Calculated properties

single In vacancy near where Al2O3 meets the As-terminated (001) face of In0.5Ga0.5As, 5.4 Å into the In0.5Ga0.5As from interface 2, the lower As-terminated (001) face of In0.5Ga0.5As against Al2O3, at a site bonded to 4 As / HSE06 hybrid DFT (remark: one site in one model; shallow levels aren't counted; the defect moves or rebonds away from this site) / stable charge with the Fermi level at the VBM of In0.5Ga0.5As 1 e / stable charge with the Fermi level at the CBM of In0.5Ga0.5As -1 e
In-for-P substitution near the interface of pseudomorphic In0.5Ga0.5As on InP(001), 5.2 Å into the InP from interface 1, at a site bonded to 4 In / HISS (remark: one site in one model; shallow levels aren't counted) / stable charge with the Fermi level at the VBM of In0.5Ga0.5As 1 e / stable charge with the Fermi level at the CBM of In0.5Ga0.5As -1 e